Computed values

When GeSi7 in Amm2, orthorhombic (+0.5% biaxial strain in the (100) plane) is calculated with LDA, the me* is 0.32 m₀.